| Formula | Symmetry | Case | Functional | Remark | Result |
|---|---|---|---|---|---|
| AlCdAsSe | R3m | H interstitial | HSE06 | - | transition level above valence band (+1/-1) 1.41 eV; transition level below conduction band (+1/-1) 0.60 eV |
| CaBaO2 | Pnma | N incorporated on the O sublattice, 4c site (0.22, 0.25, 0.48) | HSE06 | - | transition level above valence band (+3/+2) 0.69 eV; transition level below conduction band (+3/+2) 3.58 eV; transition level above valence band (0/-1) 2.15 eV; transition level below conduction band (0/-1) 2.12 eV |
| CaSrF4 | R-3m | Ca vacancy | r2SCAN with HSE06 band edges | further charges may be stable | emission width at 300 K (electron capture at charge -1) 1.01 eV |
| MgS | R3m | N incorporated on the S sublattice, 3a position with (x, y, z) = (0, 0, 0.08) | r2SCAN with HSE06 band edges | - | unpaired electrons (charge +3) 0.00; unpaired electrons (charge +2) 1; unpaired electrons (charge +1) 0.00; unpaired electrons (charge 0) 1; unpaired electrons (charge -1) 0.00 |
| CdS(21-30) slab | P6_3mc | top layer CdS, then CdS | r2SCAN+rVV10 | - | outer atoms move out from slab middle (S) 0.17 Å |
| InBiBa2Se5 | Cmc2_1 | neutral Bi vacancy, Bi-rich conditions | r2SCAN+rVV10 | - | unrelaxed formation energy 4.59 eV; change of net moment 1 μB |
| RbBSe3 | P2_1/c | P incorporated on the Se sublattice, 4e site (0.44, 0.68, 0.68) | r2SCAN+rVV10 with HSE06 band edges | - | zero phonon line (electron capture at charge 0) 1.64 eV; relaxation energy (electron capture at charge 0) 1.03 eV; mean phonon energy (electron capture at charge 0) 20 meV; lower bound on the Huang Rhys factor (electron capture at charge 0) 50.9; classical barrier to nonradiative capture (electron capture at charge 0) 0.09 eV; emission peak if radiative (electron capture at charge 0) 0.61 eV |
| TiZrBa2O6 | Fm-3m | Ba vacancy | r2SCAN with HSE06 band edges | - | unpaired electrons (charge +2) 0.00; unpaired electrons (charge +1) 1; unpaired electrons (charge 0) 0.00; unpaired electrons (charge -2) 0.00 |